Calculated properties

According to LAK on r2SCAN geometries, an O atom (bonded to 3 Ga at 1.82 to 2.01 Å) in InGaZnO₄ quenched into the amorphous state at 3 K ps⁻¹ (non-defective cell, melt-quench realization 6) (remark: such values missed their lab check; a learned potential made the glass) has an oxygen-17 quadrupolar coupling C_Q of 4.47 MHz.
At the HSE06 level, an interstitial As atom in orthorhombic Sb₂Se₃ (Pnma) (remark: a lower state may be missing; this method missed its lab check) shows a (3+/1+) level relative to the valence band maximum of 0.72 eV, a (3+/1+) level's depth below the conduction band minimum of 0.72 eV, a (1+/1-) level relative to the valence band maximum of 0.89 eV and a (1+/1-) level's depth below the conduction band minimum of 0.55 eV.
According to r²SCAN, an interstitial Pt atom in Si₂CN₄ (Aea2) (remark: the spin is unsure; a lower state may be missing) has a number of unpaired electrons in the +2 charge state of 0.0, a number of unpaired electrons in the 0 charge state of 0.0, a number of unpaired electrons in the -2 charge state of 0.0, a number of unpaired electrons in the -3 charge state of 1 and a Pt site-projected magnetic moment inside the PAW augmentation sphere, defect charge -3 of 0.20 μ_B.
At the r²SCAN level, the 14 O atoms (those within 4 Å of the defect) at an O vacancy holding one H (charge +1; as H on metal; the missing O was bonded to 1 In and 2 Ga; nearest metals Ga at 1.9 Å, In at 2.2 Å, Ga at 2.3 Å, Ga at 3.1 Å and Ga at 3.7 Å) in amorphous In-Ga oxide (In:Ga = 1:2) (remark: not checked against measurements; a learned potential made the glass; without the cell's charged background, about 0.2 eV higher per unit of positive charge) shows an average initial-state O 1s core-level binding energy shift relative to the same atoms in the defect-free structure of 0.17 eV.
At the HSE06 level, Y on Hf's site next to interstitial H in HfZrO4 (Pc) (an ordered alloy, in its lowest form at each charge) (remark: the supercell may bias an open shell's anisotropy; not checked against measurements) shows a ΔE^f (q = +1, EF = Ev, hydrostatic, ΔV/V0 = -1.5%) of 182 meV, a ΔE^f (q = +1, EF = Ev, hydrostatic, ΔV/V0 = +1.5%) of -182 meV, a change in defect formation energy at -2% biaxial strain in the (001) plane for charge state +1, with the Fermi level at the VBM of 305 meV, a change in defect formation energy at +2% biaxial strain in the (001) plane for charge state +1, with the Fermi level at the VBM of -281 meV, a formation energy relative to the unstrained crystal at -1% strain under [100] uniaxial stress, charge +1, Fermi energy at the valence band edge of 28 meV and a formation energy relative to the unstrained crystal at +1% strain under [100] uniaxial stress, charge +1, Fermi energy at the valence band edge of -27 meV.
According to LAK on r2SCAN geometries, a Ga atom (neighbours O at 1.83, 1.86 and 1.96 Å; nearest metal Ga at 2.72 Å; 2.26 Å from the defect) with the most spin in its sphere at an O vacancy holding one H (charge 0; as H on metal; the missing O was bonded to 2 Ga and 1 Zn; nearest metals Ga at 1.7 Å, Zn at 1.9 Å, Ga at 2.3 Å, Zn at 3.0 Å and In at 3.4 Å) in a-In–Ga–Zn–O with cation ratio In:Ga:Zn = 2:1:2 (remark: a learned potential made the glass; it may ionize in a larger cell; this form is never the stable one in HSE06) has an atomic s spin population ρs in the PAW sphere of 0.163 electrons, a p-orbital spin population in the atom's PAW sphere of 0.122 electrons and an on-site d spin population (PAW sphere) of -0.003 electrons.
At the r²SCAN level, an O atom (bonded to 1 In, 1 Ga and 2 Zn; 3.91 Å from the defect) at an O vacancy holding one H (charge +1; as H on metal; the missing O was bonded to 2 In and 2 Zn; nearest metals In at 1.9 Å, Zn at 2.0 Å, Zn at 2.2 Å, In at 3.0 Å and Ga at 3.0 Å) in a-In–Ga–Zn–O with cation ratio In:Ga:Zn = 1:1:4 (remark: such values missed their lab check; a learned potential made the glass) shows an oxygen-17 quadrupolar coupling C_Q of 3.12 MHz and an asymmetry ηQ of the quadrupole coupling tensor of 0.63.
According to r2SCAN with semicore states, an O atom (bonded to 1 In, 1 Ga and 2 Zn at 1.88 to 2.29 Å) in amorphous In-Ga-Zn oxide (In:Ga:Zn = 5:1:6) (defect-free, quenched sample 6) (remark: such values missed their lab check; a learned potential made the glass; the sign means little, as η is near 1) has an oxygen-17 quadrupolar coupling C_Q of -2.14 MHz.